DFT results

Ta$_7$PtB$_8$ (No. 59), compare: mixture by LDA against the same mixture -> LDA energy relative to the mixture of competing phases 8 meV atom⁻¹
Hf$_{15}$Ti$_{47}$TaSi (No. 6), compare: mixture by LDA against the same mixture relaxed again -> LDA energy relative to the mixture of competing phases 54 meV atom⁻¹
TiMoAl2Si2 (F222), compare: mixture by LDA against the same mixture relaxed again -> LDA energy relative to the mixture of competing phases 100 meV atom⁻¹
BaAc3Cu2N4 (Amm2), compare: mixture by LDA against the same mixture relaxed again -> LDA energy relative to the mixture of competing phases -29 meV atom⁻¹
Ta6In3C4 (P-6m2), compare: mixture by LDA against the same mixture relaxed again -> LDA energy relative to the mixture of competing phases 5 meV atom⁻¹
TbFeSi (No. 129), compare: mixture by LDA against the same mixture -> LDA energy relative to the mixture of competing phases -97 meV atom⁻¹
ScCuSb (No. 216), compare: mixture by LDA against the same mixture relaxed again -> LDA energy relative to the mixture of competing phases 114 meV atom⁻¹
Nd$_3$Ru$_4$Ge$_{13}$ (No. 223), compare: mixture by LDA against the same mixture relaxed again -> LDA energy relative to the mixture of competing phases 37 meV atom⁻¹